Calculated properties

* LaPd3/InAlAs2(001) contact: r2SCAN with HSE06 band edges (remark: this method failed its lab check) n-type SBH 0.44 eV, p-type SBH 0.92 eV
* NbPtSi/GaAs(100) contact: r2SCAN with HSE06 band edges (remark: this method failed its lab check) n-type SBH 0.74 eV, p-type SBH 0.48 eV
* tetragonal SrHCl(001) with a trigonal La2O2Se(01-11) overlayer: r2SCAN+rVV10 with HSE06 band edges ΔEv (film relative to the substrate) 1.15 eV, ΔEc (film relative to the substrate) -0.63 eV
* ZrIr2/diamond(100) contact: r2SCAN with HSE06 band edges (remark: this method failed its lab check) n-type SBH 4.19 eV, p-type SBH 1.10 eV
* tetragonal TaNi2(110)/cubic ScF3(110) interface: r2SCAN+rVV10 (remark: this method failed a lab check: work of separation) separation work 1.30 J/m2
* cubic Mg2Ge(110) with a trigonal HfS2(0001) overlayer: r2SCAN+rVV10 with HSE06 band edges ΔEv (film relative to the substrate) -1.60 eV, ΔEc (film relative to the substrate) -0.17 eV
* interface of Bi0.5La0.5ScO3 with LaScO3, strained to PbSnO3 (001): a dielectric-dependent hybrid + SOC ΔEv (first layer relative to the second layer) 0.741 eV, calculated bandgap of the first layer 3.850 eV, calculated bandgap of the second layer 6.150 eV
* largely disordered NbPb on amorphous ZrO2 with 4.5 O/nm² between them: DFT (r2SCAN) (remark: a learned potential made the glass; this method failed its lab check) effective work function of the metal on the dielectric 3.979 eV
* Pb(111) coating on HfO2(111) (baddeleyite structure): r2SCAN+rVV10 film–substrate separation 2.57 angstrom
* P63/mmc Ru(10-11) on R3c BaB2O4(11-20): r2SCAN+rVV10 (remark: this method failed a lab check: work of separation) separation work 0.90 J/m2
* amorphous Sc0.5Si0.5O1.07N0.46 on 4H-SiC: r2SCAN with hybrid band edges (remark: a learned potential made the glass) valence band discontinuity (barrier for holes) 1.121 eV
* TaSi2/In2AsP(110) contact: DFT (r2SCAN) energy per unit interface area 1.49 J/m2
* tetragonal Ta2Se(001)/orthorhombic ZnSb(010) interface: r2SCAN+rVV10 (remark: this method failed a lab check: work of separation) separation work 0.36 J/m2
* largely disordered Pd3La–a-ZrO2 interface, with 2 interfacial O atoms per nm²: DFT (r2SCAN) (remark: a learned potential made the glass) workfunction of the detached gate metal 3.249 eV, W_sep (unrelaxed) 3.408 J/m2
* WGe2/GaAs(100) contact: r2SCAN with HSE06 band edges (remark: this method failed a lab check: a barrier's change between two contacts on one III–V crystal; this method failed a lab check: a barrier's change between two nitrides or other such compounds on Si or Ge) n-type SBH 0.65 eV, p-type SBH 0.58 eV
* P4/nmm NdOCl(001) on P4/nmm BiOF(001): r2SCAN+rVV10 with HSE06 band edges (remark: 4f levels left out) ΔEv (film relative to the substrate) 0.81 eV
* Im-3m Mo(110) on Pnma Ni2Si(100): r2SCAN+rVV10 separation work 4.56 J/m2, shortest nearest-neighbor distance across the interface 2.35 angstrom, work function of the film minus that of the substrate 0.11 eV
* Pnma BaCO3(001) on P-3m1 SnS2(0001): r2SCAN+rVV10 with HSE06 band edges ΔEv (film relative to the substrate) 0.85 eV, ΔEc (film relative to the substrate) 4.84 eV
* a-Al0.8Y0.2O1.29N0.14/AlGaAs2 interface: dielectric-dependent PBE0 (remark: a learned potential made the glass; this method failed its lab check) calculated band-gap energy of the gate insulator 6.094 eV
* cubic Gd2O3(110)/cubic Pr2O3(110) interface: r2SCAN+rVV10 separation work 2.64 J/m2, shortest nearest-neighbor distance across the interface 2.28 angstrom, interfacial dipole energy 0.55 eV
* Ag3Sb on InGaP2(001): r2SCAN with HSE06 band edges (remark: this method failed its lab check) n-type SBH 1.00 eV, p-type SBH 0.73 eV
* Fm-3m Rb2Se(111) on P-6m2 GaSe(0001): r2SCAN+rVV10 separation work 0.18 J/m2, shortest nearest-neighbor distance across the interface 3.43 angstrom, interfacial dipole energy -0.84 eV
* a-Si0.6La0.4O1.31N0.33/Si interface: DFT (r2SCAN) (remark: a learned potential made the glass; this method failed its lab check) dielectric layer mass density 4.180 g/cm^3, high-frequency dielectric constant of the insulator 3.260
* Ir(111) coating on TeO2(101) (paratellurite type): r2SCAN+rVV10 film–substrate separation 2.03 angstrom